## diamond cubic silicon, Se–S defect pair (Se_Si–S_Si), charge +1, spin 1/2, about C3v symmetry, nucleus: Se with 3 Si at 2.41 Å, part of the defect, 4.19 Å from the atom with the most spin
PBEsol on HSE06 geometries results
remark: probably depends on the cell's size; sensitive to the k-mesh; the isotropic part lacks core polarization; in a test radical the isotropic part was over 25% off the all-electron value
isotropic ⁷⁷Se hyperfine coupling constant: 422 MHz
⁷⁷Se dipolar hyperfine constant T (A∥ = A_iso + 2T): 2.81 MHz